We ran r2SCAN meta-GGA on dimolybdenum carbide (#166) and found that its spectral position of the reflectivity minimum is 550 nm and its reflectivity at the dip wavelength is 45 %.
When the Y-Rh-Zn-In compound YRh₄ZnIn₂ (#123) is calculated with r2SCAN meta-GGA, the interband contribution to ε2 at 0.5 eV is 25, the interband contribution to ε2 at 0.75 eV is 26, the interband contribution to ε2 at 1 eV is 25, the interband contribution to ε2 at 1.25 eV is 25, the interband contribution to ε2 at 1.5 eV is 25 and the interband contribution to ε2 at 2 eV is 21.
When lanthanum yttrium telluride (La₄YTe₅) (#139) is calculated with r²SCAN+rVV10, the closest Y–Te contact distance is 3.05 angstrom and the closest La–Te contact distance is 3.21 angstrom.
When the Hf-Zn-In compound Hf₆ZnIn (#123) is calculated with r2SCAN meta-GGA, the density of states at the Fermi energy is 0.82 per eV per atom.
We ran r²SCAN shifted to the HSE06 gap on the Ti-Mn-Pt-Al compound TiMnPtAl (#216) and found that its direct optical absorption coefficient α at λ = 589 nm is 12 per μm and its limiting efficiency of a 0.5-micrometre-thick solar cell based on the direct absorption spectrum is 15.9 %.
We ran r2SCAN meta-GGA on niobium iron phosphide (Nb₆FeP₂) (#189) and found that its volume per atom is 15.8 Å3/atom.
We ran r²SCAN+U on iron palladium oxide (FePd₃O₆) (#65) and found that its closest Pd–O contact distance is 1.95 angstrom and its closest Fe–O contact distance is 2.16 angstrom.
When K3MnO4 (I-42m) is calculated with r²SCAN+U, the enthalpy of formation is -1.75 eV per atom.
When YSb3 (Pmm2) is calculated with r²SCAN+rVV10, the interband contribution to ε2 at 3 eV is 15 and the interband contribution to ε2 at 5 eV is 8.8.
When HoSbBr₆ (#5) is calculated with r²SCAN+rVV10, the volume per atom is 33.8 Å3/atom.
When La₃BiPO (#11) is calculated with r²SCAN+rVV10, the C44 is 29.0 GPa, the C55 is 22.4 GPa, the C66 is 54.7 GPa, the C15 is -1.4 GPa, the C25 is -2.7 GPa and the C35 is -2.4 GPa.
When barium titanium vanadium oxide (Ba₃Ti₂VO₉) (#12) is calculated with r²SCAN+U, the mh* at 17° from [101̄] is 2.2 mₑ, the effective mass of holes in the b direction is 2.7 mₑ and the mh* at 3° from [101] is 36 mₑ.
When C₁₄H₁₄Cl₂N₂OZn (#2) is calculated with r²SCAN+rVV10, the magnitude of e²qQ/h at the O site is 10.1 MHz and the highest ν_NQR(O) is 2.87 MHz.
We ran r2SCAN meta-GGA on the Ni-Pt-Zn-Sn compound NiPtZn₃Sn₂ (#194) and found that its mean Bader charge on nickel atoms is -0.51 e, its mean Bader charge on platinum atoms is -1.25 e, its mean Bader charge on zinc atoms is 0.21 e and its mean Bader charge on tin atoms is 0.57 e.
We ran r2SCAN meta-GGA on the Sc-V-Pt compound ScV₂Pt₉ (#123) and found that its plasma energy ħω_p is 3.38 eV, its rms Fermi velocity ⟨v_F²⟩^(1/2) is 2.68 ×10⁵ m/s, its ρλ is 13.8 ×10⁻¹⁶ Ω m², its lowest free-carrier plasma energy is 2.96 eV, its maximum plasma frequency is 3.57 eV and its product of bulk resistivity and mean free path (ρ0λ) along the optimal axis is 12.3 ×10⁻¹⁶ Ω m².
We ran r2SCAN meta-GGA on ScMgPt2 (Cmmm) and found that its ρ × λ (worst axis) is 32.0 ×10⁻¹⁶ Ω m².
We ran r2SCAN meta-GGA on radium strontium gallium oxide (RaSrGa₄O₈) (#44) and found that its energy above hull (E_hull) is 0.0 meV atom⁻¹, its cohesive energy is 5.12 eV per atom, its volumetric mass density is 5.73 g cm⁻³ and its formation energy with SOC is -2.452 eV per atom.
When the Ba-Pd-Bi compound BaPd₄Bi₂ (#140) is calculated with r2SCAN meta-GGA, the DOS at EF with SOC is 0.56 per eV per atom.
When CuMgP₂O₇ (#2) is calculated with r2SCAN meta-GGA, the electron effective mass at 2° from [110] is 8.5 mₑ and the electron effective mass at 4° from [11̄0] is 20 mₑ.
We ran r2SCAN meta-GGA on the La-Ni-Sn compound La₃Ni₄Sn₄ (#71) and found that its closest Ni–Sn contact distance is 2.50 angstrom and its closest La–Ni contact distance is 3.28 angstrom.
We ran HSE06 hybrid DFT on In₂SiS₃ (#2) and found that its computed Eg^dir is 2.08 eV and its computed electronic band gap Eg with SOC included is 1.78 eV.
When C₇H₁₂N₂O₂ (#2) is calculated with r²SCAN+rVV10, the enthalpy of formation is -0.32 eV per atom.
We ran r²SCAN+rVV10 on MnN4H8Cl2 (C2/m) and found that its Vzz(Mn) is 4.53 ×10²¹ V/m², its manganese electric field gradient (EFG) asymmetry parameter is 0.16, its magnitude of e²qQ/h at the Mn site is 36.1 MHz, its highest ν_NQR(Mn) is 10.8 MHz, its Vzz(N) is -9.50 ×10²¹ V/m² and its nitrogen electric field gradient (EFG) asymmetry parameter is 0.90.
We ran r²SCAN+U shifted to the HSE06 gap on Li₂NiMn(PO₄)₂ (#11) and found that its threshold energy for direct absorption of 1 per micrometer is 4.35 eV, its computed absorption onset energy minus bandgap is 0.04 eV, its threshold energy for direct absorption of 10 per micrometer is 4.67 eV, its direct optical absorption coefficient α at λ = 589 nm is 0.00 per μm and its limiting efficiency of a 0.5-micrometre-thick solar cell based on the direct absorption spectrum is 0.0 %.
When the Mg-Ag-Bi compound Mg₃AgBi (#11) is calculated with r2SCAN meta-GGA, the unscreened Drude plasma energy is 4.78 eV, the lowest principal unscreened plasma frequency is 3.86 eV, the lowest plasmon frequency is 11.07 eV, the localised surface plasmon Q factor (−ε1/ε2) for 633 nm light is 0.23, the total solar absorptance of an opaque surface is 36 % and the luminous transmittance T_lum for a 10 nm thin film is 20 %.
We ran r2SCAN meta-GGA on the Zr-Ru-Au compound ZrRuAu₂ (#123) and found that its Zr 4d PDOS at EF (states/eV/Zr atom) is 0.11, its Ru 4d PDOS at EF (states/eV/Ru atom) is 0.087 and its Au 5d PDOS at EF (states/eV/Au atom) is 0.063.
We ran r2SCAN meta-GGA on the Mg-Ni compound Mg₅Ni (#51) and found that its enthalpy of formation is 0.00 eV per atom.
We ran r2SCAN meta-GGA on the Au-Ga-Bi compound Au₁₀Ga₂Bi (#2) and found that its mean Bader charge on gold atoms is -0.22 e, its mean Bader charge on gallium atoms is 0.75 e and its mean Bader charge on bismuth atoms is 0.69 e.
When the Ba-La-Zn compound BaLaZn₂ (#123) is calculated with r2SCAN meta-GGA, the absorption cross section per unit volume of a small sphere in water from 400 to 700 nm is 27 μm²/μm³ and the absorption cross section per unit volume of a small sphere in water from 700 to 1350 nm is 6.7 μm²/μm³.
When AgSc(SeO₄)₂ (#12) is calculated with r2SCAN meta-GGA, the electron occupation of the 4d subshell per silver atom is 9.9, the silver 4d band centre (filled states only, valence band top at zero) is -1.03 eV, the electron occupation of the 3d subshell per scandium atom is 1.1, the scandium 3d band centre (filled states only, valence band top at zero) is -4.68 eV, the electron occupation of the 4p subshell per selenium atom is 1.4 and the selenium 4p band centre (filled states only, valence band top at zero) is -6.84 eV.
We ran r2SCAN meta-GGA on the Ca-Ag-Au-Sn compound CaAg₂Au₄Sn (#166) and found that its computed electronic band gap Eg with SOC included is 0.00 eV.
When the Ti-Ga-Al compound TiGaAl₄ (#36) is calculated with r2SCAN meta-GGA, the ρ × λ (worst axis) is 19.8 ×10⁻¹⁶ Ω m².